With HISS, we obtain for the (010) surface plane of monoclinic Cu2GeO3 in Cc (5.3 Å thick film) an electron affinity (EA) of 4.06 eV. Calculations on a 2D sheet of Bi2Te3 with hybrid DFT (HSE06) yield an electron affinity (EA) of 4.02 eV. Calculations on the (010) surface of In2GaAl2As5 in Imm2 (6.2 Å film) with hybrid DFT (HSE06) yield an electron affinity (EA) of 4.66 eV. With vdW-DF-cx, we obtain for the (10-11) surface of ilmenite-type MgGeO3 in R-3 (16.4 Å film) an electron affinity (EA) of 3.36 eV. Calculations on a 2D sheet of NiO2 with DFT (r2SCAN) yield an electron affinity (EA) of 6.91 eV. Calculations on the (0001) surface of AcAt3 in P63/m (4.9 Å film) with SCAN+rVV10 yield an electron affinity (EA) of 3.06 eV. With DFT (r2SCAN), we obtain for the (100) surface of BaCoO3 in Cmcm (11.4 Å film) an electron affinity (EA) of 4.34 eV. Calculations on the (11-20) surface plane of rhombohedral AuAlS2 in R-3m (12.3 Å thick film) with DFT (r2SCAN) yield an electron affinity (EA) of 3.94 eV.